Computed values

* O in fcc Ir (at the Σ5 (001) twist GB), number of solute atoms per unit GB area = 1.35 nm⁻²: GGA-PBEsol (remark: the same calculation in r2SCAN missed its lab check) segregation energy from its most stable site in bulk Ir (negative if bound) (most stable site) -1.49 eV